Simulation summary

* gas-phase reaction HfCl4(NH2Me) → HfCl4 + MeNH2: a collision-limit estimate on ωB97M-V//PBE0-D3(BJ) (remark: not checked against measurements) log10 of the upper limit to the high-pressure-limit rate constant (s⁻¹) at 200 °C 5.7, log10 of the upper limit to the high-pressure-limit rate constant (s⁻¹) at 300 °C 7.8, log10 of the upper limit to the high-pressure-limit rate constant (s⁻¹) at 400 °C 9.3
* gas-phase reaction [GaMe2(OAc)]2 → 2 GaMe2(OAc): a collision-limit estimate on CCSD(T)//PBE0-D3(BJ) (remark: not checked against measurements) log10 of the upper limit to the high-pressure-limit rate constant (s⁻¹) at 200 °C 10.9, log10 of the upper limit to the high-pressure-limit rate constant (s⁻¹) at 300 °C 12.4
* a-InGaZnO (In:Ga:Zn = 3:1:2), O atom (bonded to 4 In at 2.10 to 2.22 Å), pristine, quenched model 1: HSE06 on r2SCAN geometries (remark: such values missed their lab check; a learned potential made the glass) ¹⁷O quadrupolar coupling constant C_Q -1.91 MHz
* Sr-substituted m-phase Hf0.5Zr0.5O2 (P21/c) with a Sr cation fraction of 6.25% and a compensating O-vacancy fraction of 3.12%, zero stress, one Hf15Zr15Sr2O62 special quasirandom structure (SQS): r2SCAN+rVV10 effective coordination of O atoms 3.3, mean bond distance of O to its bonded neighbours 2.133 Å
* perovskite compound SrGeO3, stress-free, space group Pm-3m: r2SCAN+rVV10 (remark: not checked against measurements; its symmetry isn't settled) Ge-site ECoN 6, largest Ge displacement magnitude u_max from ideal positions 0.00 Å, largest O displacement magnitude u_max from ideal positions 0.00 Å
* gas-phase DEA reaction BBrI + e⁻ → BBr⁻ + I: r2SCAN-D4//ωB97X-D3(BJ) (remark: not checked against measurements) thermodynamic threshold energy at 0 K 1.97 eV
* a shorted capacitor of polar (Pca21) Hf0.5Zr0.5O2 (001) between Pt(110) electrodes, 8 cation planes thick, ordered alloy, fcc Pt strained to fit the film, abrupt single-domain model, polarization counted from cubic fluorite, polarized from bottom to top, with one O vacancy in the outermost layer at the top interface, one per 79 Å², neutral cell, planes counted from the interface that the polarization points away from: r2SCAN+rVV10 (remark: not checked against measurements; the electrode is strained by up to 5.7%; an electrode reconstructed) defect-induced Δ(E_band − EF) in cation plane 1 -0.02 eV, defect-induced Δ(E_band − EF) in cation plane 2 -0.04 eV, defect-induced Δ(E_band − EF) in cation plane 3 -0.05 eV, defect-induced Δ(E_band − EF) in cation plane 4 -0.07 eV, defect-induced Δ(E_band − EF) in cation plane 5 -0.09 eV, defect-induced Δ(E_band − EF) in cation plane 6 -0.12 eV
* Ga-Zn-O in the amorphous phase (Ga:Zn at. ratio 2:1), Ga atom (bonded to 4 O; 3.49 Å from the defect) at an O vacancy holding one H (charge -1; as H on metal; the missing O was bonded to 3 Ga; nearest metals Ga at 1.4 Å, Ga at 1.6 Å, Ga at 2.2 Å, Ga at 3.4 Å and Zn at 3.4 Å): r2SCAN (remark: such values missed their lab check; a learned potential made the glass; metals trap two of the electrons, and in HSE06 such forms are almost never as stable as charge +1; the sign means little, as η is near 1) ⁷¹Ga QCC (C_Q) -26.4 MHz, quadrupolar asymmetry parameter ηQ 0.97